{"compound": "MgScIn5HfO12", "space_group": "C2", "method": "HSE", "remark": "doubtful: it includes the strain energy of another functional's geometry", "mixing enthalpy with respect to C2 MgSc6HfO12 and C2 MgIn6HfO12 [meV per atom]": -6.764}